When H interstitial in amorphous InGaZnO4 (independent structural model 5 with 168 atoms) is calculated with HSE06 (remark: a learned potential made the glass; not checked against measurements; the RPA puts such levels lower in energy), the depth of the (+1/-1) level below the conduction band edge with each charge state at its most stable site and only the hydride counted at -1 is -0.72 eV and the +1/-1 transition level depth below the conduction band edge, from the global-minimum site of each charge state is -0.25 eV.